First-principles data

Crystal  Space group  Case  Theory  Remark  Electron band mass [m_0]
cubic perovskite LAO  -  -  r2SCAN  -  0.56
Mg6CdZnO8  P4/mmm  +2% uniaxial deformation along [001], cell otherwise fixed  PBEsol  -  0.26
ZrSiO4 (zirconium orthosilicate)  I-4m2  -  PBEsol  doubtful  1.10
HfGeO4 (hafnium germanate)  P-4m2  using the HfSnO4 cell parameters  PBE  -  0.15
Cd3Mg4O7  Imm2  -  PBEsol  -  0.24
GeSb2S4  R3m  +0.5% uniaxial strain along [0001]  r²SCAN+rVV10  doubtful: the gap is so narrow that the bands may be inverted  0.27
KLiNb2O6  R3  -  PBE  doubtful  2.22
Tl2CsScF6  I4/m  -  r2SCAN  -  0.54
W2Mo2S7Se  Pm  -  GFN1-xTB (tight binding)  doubtful: it relaxed to a cell whose proportions differ from the given one's by over 8%  0.81
vacancy-ordered double perovskite cesium hexachlorotellurate  -  under biaxial strain of +2% in the (001) plane  LDA  -  0.65
2H-molybdenum ditelluride  P6_3/mmc  (0001) plane strained biaxially by +1.5%, remaining dimensions unchanged  rev-vdW-DF2  -  0.54
magnesium metasilicate ilmenite  -  2.5 GPa  PBEsol  -  0.40
YInN2  R-3m  -  r2SCAN  -  0.19
cubic BaCl2  Fm-3m  -  GLLB-SC  doubtful  0.90
Zn2SSe  P3m1  -  LDA (VWN)  -  0.12
half-Heusler ZrNiGe  -  -  PBEsol  -  0.65
Ga8P7Sb  Cm  -  PBE+D3(BJ)  -  0.10
InBN2  P3m1  -  LDA  -  0.21
HfSi3C4  P3m1  3 GPa  PBE  -  0.45
Sc2Al3BN6  P3m1  -  PBE  doubtful  2.06
W3MoS6Se2  P3m1  [11-20] axis strained uniaxially by +3%  LDA  -  0.62
Na2CdSiO4  C2221  -  r2SCAN  -  0.45
MgGeO3  C2/m  +1.5% uniaxial strain along [100], other dimensions held  PBE  -  0.34
Hf2Zr3O10  C2/m  -  r2SCAN  -  0.94
In2GaP3  P3m1  -  PBEsol  -  0.07
ZrS2 (zirconium(IV) sulfide)  P2_1/c  [001] axis strained uniaxially by -0.75%  GFN1-xTB (tight binding)  doubtful  3.06
Sc2GaIn3N6  Cm  (100) plane strained biaxially by -3%, remaining dimensions unchanged  PBE  doubtful  0.26
HfZr2TiO8  C222  [100] axis strained uniaxially by -3%  r2SCAN  -  0.96
TiSn2SiO8  P3m1  2 GPa  PBE+U  -  0.80
Ti2Si3C5  P3m1  8 GPa  GLLB-SC  -  0.79
CaFCl  P6_3/mmc  [1-100] axis strained uniaxially by +0.75%  PBE  -  0.56
Pb2HfTiO6  P4mm  -  PBE  -  0.88